Computed values

Calculations on the Si_Hf–Sr_Hf complex in monoclinic HfO2 (space group P21/c) (charge -1, spin 1/2, about C1 symmetry, nucleus: O with 1 O at 2.08 Å and 3 Hf at 2.10 to 2.16 Å, with the most spin) with hybrid DFT (HSE06) (remark: this charge is never the stable one) yield a smallest-magnitude principal value of the ¹⁷O hyperfine tensor of 3.22 MHz, a ¹⁷O HFC principal value A_ii (second largest in magnitude) of 3.85 MHz, a ¹⁷O principal hyperfine coupling constant (largest in magnitude) of -246 MHz and an A_iso^core(¹⁷O) of 71.2 MHz. Calculations on Cd_Si in zinc-blende Si0.5Ge0.5 (an ordered alloy, charge -1, spin 1/2, about Cs symmetry, nucleus: Si with 4 Ge at 2.38 to 2.41 Å, 6.24 Å from the atom with the most spin) with r2SCAN on HSE06 geometries (remark: sensitive to the k-mesh; the isotropic part lacks core polarization) yield an A_iso(²⁹Si) of -9.92 MHz and a b(²⁹Si) (A∥ = a + 2b) of -3.05 MHz. Calculations on WO on Si-terminated tetragonal WSi2(112) with 16.9 preadsorbed Si atoms/nm² (supercell area of 1.24 nm²) with RPBE//rev-vdW-DF2 (remark: the same calculation in rev-vdW-DF2 missed its lab check on clean surfaces; the surface itself rearranges; the layer rearranges into a lower form than its reference) yield a formation energy relative to W(s), H2O(g) and H2(g) of 0.25 eV and an adsorption energy difference from the bare surface (positive if weaker) of 0.70 eV. Calculations on an O atom (bonded to 2 Ga; 2.94 Å from the defect) at an O vacancy (charge 0; the missing O was bonded to 1 In and 2 Ga; nearest metals Ga at 1.3 Å, Ga at 1.4 Å, In at 2.6 Å, Ga at 3.3 Å and In at 3.7 Å) in amorphous In-Ga oxide (In:Ga = 1:5) with DFT (r2SCAN) (remark: not checked against measurements; a learned potential made the glass; with the core hole its sign may differ) yield a ΔE_B(O 1s, initial state) with respect to the pristine-film O average of -0.51 eV and an initial-state oxygen 1s core-electron binding energy minus that of the same atom without the defect of -0.15 eV.